## ordered Hf0.5Ti0.5MoN (Pm, no. 6), strained +6.75% in shear between [001] and [010]
DFT-r2SCAN results
density of states within about 0.2 eV of the Fermi level: 0.441 states/eV per atom
energy relative to the unstrained cell: 29.18 meV/atom
shear stress: 10.74 GPa

## Ca2Pd3AgGa4 intermetallic (P-4m2, no. 115)
DFT-r2SCAN results
density of states within about 0.2 eV of the Fermi level: 0.500 states/eV per atom

## YGeSi (Cmcm, no. 63)
DFT-HSE06 results
density of states within about 0.2 eV of the Fermi level: 0.348 states/eV per atom
shear modulus (Hill average): 54.43 GPa
Young's modulus (Hill average): 133.7 GPa
Poisson's ratio (Hill average): 0.228
longitudinal speed of sound in a polycrystal: 5.518 km/s
transverse speed of sound in a polycrystal: 3.274 km/s

## Hf3Zr3GeSi2 (P-62m, no. 189), (11-20)-plane biaxial strain: +1.5%
DFT (LDA) results
density of states within about 0.2 eV of the Fermi level: 0.664 states/eV per atom

## VMoNi8 intermetallic (P4/m, no. 83), under uniaxial strain of +0.8% in the [100] direction
DFT-HSE06 results
density of states within about 0.2 eV of the Fermi level: 0.566 states/eV per atom
energy relative to the unstrained cell: 0.277 meV/atom
uniaxial stress, positive in tension: 1.345 GPa

## PtCuPTe2 (Cmc21, no. 36), (100)-plane biaxial strain: +2%
DFT-HSE06 results
density of states within about 0.2 eV of the Fermi level: 0.156 states/eV per atom

## Mg6Rh2Pt intermetallic (P-3m1, no. 164)
SOGGA11 results
density of states within about 0.2 eV of the Fermi level: 0.302 states/eV per atom

## AgNiAl2 intermetallic (Pmma, no. 51)
DFT-r2SCAN results
density of states within about 0.2 eV of the Fermi level: 0.298 states/eV per atom

## Ta2SiC (P63/mmc, no. 194), using the Zr2SiC cell parameters
DFT (LDA) results
density of states within about 0.2 eV of the Fermi level: 0.419 states/eV per atom

## YS2 (P42/mnm)
SCAN results
density of states within about 0.2 eV of the Fermi level: 1.239 states/eV per atom

## RuCuCo intermetallic (Pmm2, no. 25)
DFT-r2SCAN results
density of states within about 0.2 eV of the Fermi level: 0.808 states/eV per atom
spin polarisation near the Fermi level: -42.26 %
largest spin moment on one atom: 2.017 μB

## niobium titanium tin sulfide NbTiSnS6 (P3m1, no. 156)
r2SCAN+rVV10 results
density of states within about 0.2 eV of the Fermi level: 0.315 states/eV per atom

## Nb2Mo5 intermetallic (C2/m, no. 12)
r2SCAN+rVV10 results
density of states within about 0.2 eV of the Fermi level: 0.509 states/eV per atom

## niobium cobalt silicide Nb5CoSi2 (P-4m2, no. 115)
MS0 results
density of states within about 0.2 eV of the Fermi level: 0.636 states/eV per atom

## NbIr4Al intermetallic (F-43m, no. 216)
DFT-HSE06 results
density of states within about 0.2 eV of the Fermi level: 0.638 states/eV per atom

## strontium hafnium antimonide SrHfSb (I4/mmm, no. 139)
optB86b-vdW results
density of states within about 0.2 eV of the Fermi level: 0.891 states/eV per atom

## SrPdCuAsSb (P4/nmm, no. 129)
DFT (LDA) results
remark: doubtful
density of states within about 0.2 eV of the Fermi level: 0.396 states/eV per atom

## lead molybdenum fluoride PbMoF6 (R-3, no. 148)
MS-B86bl results
density of states within about 0.2 eV of the Fermi level: 0.966 states/eV per atom
spin polarisation near the Fermi level: 100 %
largest spin moment on one atom: 1.743 μB

## ScCr4C4 (I4/m)
vdW-DF2 results
density of states within about 0.2 eV of the Fermi level: 0.783 states/eV per atom

## ScAuSn intermetallic (P-62m, no. 189)
r2SCAN+SOC results
density of states within about 0.2 eV of the Fermi level: 0.414 states/eV per atom

## TiPd2Au4 intermetallic (C2/m, no. 12)
DFT-PBEsol results
density of states within about 0.2 eV of the Fermi level: 0.510 states/eV per atom

## tantalum vanadium carbide Ta3VC4 (Pm-3m, no. 221), uniaxial ε_[001] = +1.6%, ε⊥ = 0
TASK results
density of states within about 0.2 eV of the Fermi level: 0.434 states/eV per atom

## Fe4Co3 intermetallic (I4/mmm, no. 139)
GAM results
density of states within about 0.2 eV of the Fermi level: 0.514 states/eV per atom
spin polarisation near the Fermi level: -48.62 %
largest spin moment on one atom: 2.901 μB

## ordered CaMg0.5Hg0.5Sb2 (I-4m2, no. 119)
DFT-r2SCAN results
remark: doubtful: the k-mesh, or the interpolation on it, may be too coarse
density of states within about 0.2 eV of the Fermi level: 0.140 states/eV per atom

## hafnium nickel silicide HfNi3Si4 (Pm, no. 6), (010)-plane biaxial strain: -4.5%
DFT-PBEsol results
density of states within about 0.2 eV of the Fermi level: 0.458 states/eV per atom
energy relative to the unstrained cell: 46.64 meV/atom
mean in-plane stress, positive in tension: -12.25 GPa

## ScNiTiSi2 (C2/m)
DFT-PBEsol results
density of states within about 0.2 eV of the Fermi level: 0.522 states/eV per atom

## iron antimonide Fe2Sb3 (R-3c, no. 167), (0001)-plane biaxial strain: +0.75%
DFT-PBEsol results
density of states within about 0.2 eV of the Fermi level: 0.754 states/eV per atom
spin polarisation near the Fermi level: -25.51 %
largest spin moment on one atom: 0.528 μB
magnetocrystalline anisotropy (positive for an easy axis): 0.042 meV/atom
magnetocrystalline anisotropy per volume (positive for an easy axis): 0.358 MJ/m³
orbital moment of the most magnetic element: 0.028 μB

## WNb3C2N2 (P3m1, no. 156)
DFT-HSE06 results
density of states within about 0.2 eV of the Fermi level: 0.187 states/eV per atom
shear modulus (Hill average): 229.2 GPa
Young's modulus (Hill average): 563.0 GPa
elastic constant C11: 641.3 GPa
elastic constant C12: 210.5 GPa
elastic constant C13: 132.8 GPa

## orthorhombic copper germanide, (001)-plane biaxial strain: -1%
DFT-r2SCAN results
density of states within about 0.2 eV of the Fermi level: 0.265 states/eV per atom
energy relative to the unstrained cell: 1.982 meV/atom
mean in-plane stress, positive in tension: -1.991 GPa

## CsCl-type cobalt monosilicide, under uniaxial strain of -0.5% in the [111] direction
DFT-r2SCAN results
density of states within about 0.2 eV of the Fermi level: 0.457 states/eV per atom
mean Fermi velocity: 2.761 10⁵ m/s
spin polarisation near the Fermi level: -61.39 %
largest spin moment on one atom: 0.972 μB
energy relative to the unstrained cell: -1.270 meV/atom
uniaxial stress, positive in tension: -1.421 GPa

## γ''-NbNi3 (I4/mmm)
AM05 results
density of states within about 0.2 eV of the Fermi level: 0.427 states/eV per atom
mean Fermi velocity: 3.951 10⁵ m/s

## europium disilicide (I41/amd, no. 141)
DFT-HSE06 results
density of states within about 0.2 eV of the Fermi level: 0.221 states/eV per atom
spin polarisation near the Fermi level: 1.48 %
largest spin moment on one atom: 6.847 μB